At the r2SCAN meta-GGA level, orthorhombic PtCoRhTa in Pmmm (uniaxial strain ∥ [001]: +1%, transverse dimensions constant) shows a N(E) within ~0.2 eV of E_F of 0.304 states/eV per atom, an average electron speed at the Fermi level of 3.719 10⁵ m/s, a DOS spin polarization near E_F of -64.74 %, a maximum atom-resolved spin moment of 1.249 μ_B, an E(ε) − E(0) of 1.752 meV/atom and a longitudinal stress in uniaxial tension (+) or compression (−) of 3.987 GPa.
According to HLE17, LuNiAl2 in Cmcm has a N(E) within ~0.2 eV of E_F of 0.409 states/eV per atom.
According to r2SCAN meta-GGA, orthorhombic Sn2PbBaO6 in Amm2 (biaxially strained by +1% in the (001) plane) (remark: doubtful) has a reciprocal of the direction-averaged inverse hole effective mass of 1.353 mₑ.
At the r2SCAN meta-GGA level, orthorhombic FePd3Co2 in Pmm2 (-0.5% uniaxial deformation along [001]) shows a calculated band-gap energy of 0.00 eV.
At the r2SCAN meta-GGA level, In3Ga2NSb4 in Imm2 shows a crystallographic density D_x of 5.854 g/cm³, a mean distance to the closest neighbouring atom of 2.584 Å, a cell length a of 4.257 Å, a unit-cell parameter b of 4.320 Å, a c of 30.38 Å and a ⟨d_NN⟩ (N site, 4-fold coordination) of 2.305 Å.
At the PBEsol+DMFT level, tetragonal Pd5FeSb in P4/mmm shows a highest long-lived on-site d-electron moment in the paramagnetic (PM) phase of 3.058 μ_B and a largest instantaneous d-shell magnetic moment of 3.150 μ_B.
At the GFN1-xTB (tight binding) level, rhombohedral Ga2B5N6P in R3m (biaxially strained by +2% in the (0001) plane, cell otherwise fixed) shows a calculated band-gap energy of 0.73 eV.
At the HSE06 hybrid DFT level, tetragonal In2AuNi2Co in P-4m2 (remark: not the ground state) shows a magnetic moment of 0.35 μ_B/atom.
According to rVV10, tetragonal Ag3CdTi4Zr4 in I4mm has a formation energy from the elements of -0.06 eV atom⁻¹.
According to rVV10, monoclinic Re2Nb2S7Te in Pm (+1% uniaxial deformation along [010]) has a reciprocal of the direction-averaged inverse hole effective mass of 1.032 mₑ, an E(ε) − E(0) of 1.032 meV/atom and a longitudinal stress in uniaxial tension (+) or compression (−) of 1.639 GPa.
According to HSE06 hybrid DFT, TaNb3Co2Si4 in Cm has an average volume per atom of 13.8 Å³/atom.
According to r²SCAN+D3(BJ)-ATM, rhombohedral ZnAg2La4Mg in R-3m (+0.5% uniaxial deformation along [0001]) has an average volume per atom of 27.9 Å³/atom.
At the HSE06+D3 level, orthorhombic YSCl in Pmmn shows an average volume per atom of 27.3 Å³/atom.
According to TASK, hexagonal LiICl2 in P63/mmc has a strong optical absorption onset E_onset at 10 μm⁻¹ of 4.129 eV, a reflectance at 589 nm of 10.57 %, a real refractive index (589 nm) of 1.963, a k (589 nm) of 0.006, a real refractive index (193 nm) of 1.034 and a k (193 nm) of 0.533.
At the DFT (PBEsol) level, Fe6Cu3PdRu2 in P4/mmm shows an average volume per atom of 11.9 Å³/atom.
According to r²SCAN-L, VIr3Ga2 in P4/mmm (at 5 GPa) has a calculated band-gap energy of 0.00 eV.
At the DFT-LDA level, trigonal SnHfS2Te2 in P-3m1 (biaxially strained by +1% in the (0001) plane) shows a calculated band-gap energy of 0.00 eV.
According to MACE-MPA-0 (machine-learned potential), trigonal Hg3Zn3Se5Te in P3m1 has a formation energy from the elements of -0.40 eV atom⁻¹.
At the rev-vdW-DF2 level, monoclinic Sn3SiS4Se4 in P2/m shows an electron effective mass of 0.34 mₑ.
According to HSE06+BSE, hexagonal La2RbCsO4 in P-6m2 (-3% uniaxial deformation along [1-100]) has a reflectance at 589 nm of 11.99 % and a real refractive index (589 nm) of 2.059.
At the DFT (PBEsol) level, rhombohedral Pd3Ir2Co in R32 (lattice parameters set to CoNi2Pd3 values) shows a magnetic moment of 0.34 μ_B/atom.
According to TASK, β-SnS has a strong optical absorption onset E_onset at 10 μm⁻¹ of 1.955 eV, a reflectance at 589 nm of 41.57 %, a real refractive index (589 nm) of 4.456, a k (589 nm) of 0.857, a real refractive index (193 nm) of 1.335 and a k (193 nm) of 2.071. As measured, SnS (orthorhombic) has a refractive index of 3.6 (single crystal, infrared, extrapolated to zero wavelength, excluding lattice and free-carrier parts, infrared reflection).
At the DFT (PBEsol) level, rhombohedral GaAlCdPtSc4 in R3m (lattice parameters set to Sc4PtZnAlGa values) shows a N(E) within ~0.2 eV of E_F of 0.552 states/eV per atom.
At the r2SCAN meta-GGA level, monoclinic Au2Pd6V in C2/m shows a cell length a of 8.798 Å, a unit-cell parameter b of 3.982 Å, a c of 8.310 Å, a crystallographic density D_x of 13.01 g/cm³, a mean distance to the closest neighbouring atom of 2.736 Å and an angle β between the conventional lattice vectors a and c of 108.2 degrees.
According to EV93, hexagonal AlNaAsH in P63mc has an average high-frequency dielectric constant of 5.956, a long-wavelength refractive index n_∞ averaged over polarisation directions of 2.440 and a birefringence n_∥ − n_⊥ relative to the optic axis of -0.517.
At the PBEsol+DMFT level, tetragonal Cd3Ni4Fe in P4/mmm (lattice parameters set to FeNi4Zn3 values) shows a highest long-lived on-site d-electron moment in the paramagnetic (PM) phase of 2.002 μ_B and a largest instantaneous d-shell magnetic moment of 2.421 μ_B.
According to WC, ZnSeO4 in I41/a (remark: doubtful: it includes the strain energy of another functional's geometry) has a formation energy from the elements of -0.85 eV atom⁻¹. Experiment gives ZnSeO4 (phase not stated) a formation enthalpy of -674 kJ/mol.
According to r2SCAN meta-GGA, cubic AuPt4U in F-43m has an average volume per atom of 17.8 Å³/atom.
According to r²SCAN+rVV10, monoclinic Sn4Ga3AlSe4 in Pm has an average volume per atom of 28.1 Å³/atom.
At the HSE06 hybrid DFT level, orthorhombic Ti6Co5 in Immm shows a formation energy from the elements of -0.06 eV atom⁻¹.
According to DFT (PBEsol), hexagonal Cu2Co3Ho in P6/mmm has a formation energy from the elements of -0.06 eV atom⁻¹.
According to PET-OMat-S (machine-learned potential), hexagonal NiPt2La3Mg3 in P-62m has a C44 of 31.18 GPa, a ν (Hill average) of 0.347, an isotropic aggregate V_P of 3.545 km s⁻¹, a polycrystalline shear wave velocity of 1.715 km s⁻¹ and an elastic Debye temperature θ_D of 200.9 K.